When neutral antisite Cu on the Al sublattice in tetragonal Cu<sub>3</sub>Al (space group P4/mmm) (32-atom cell) is calculated with PBE+D3(BJ), the DOS near E<sub>F</sub> (about ±0.4 eV) is 0.293 states/eV per atom. We ran rev-vdW-DF2 on a neutral vacant W site in hexagonal WTaTe<sub>4</sub> (space group P-6m2) (24-atom cell) and found that its DOS near E<sub>F</sub> (about ±0.4 eV) is 0.689 states/eV per atom. When Bi incorporated on the Nb sublattice in beta-diniobium nitride (space group P-31m) (1 in 18) is calculated with DFT (PBEsol), the DOS near E<sub>F</sub> (about ±0.4 eV) is 0.466 states/eV per atom. When tetragonal Sr<sub>3</sub>NbTi<sub>2</sub>O<sub>9</sub> (space group P4/mmm) is calculated with DFT (PBEsol), the DOS near E<sub>F</sub> (about ±0.4 eV) is 0.176 states/eV per atom.